Task: estimate the DFT (r2SCAN) result for the (110) surface of Fe5Ga2B2 [Cmce] (Fe-terminated, with B beneath).
Answer: work function 4.6 eV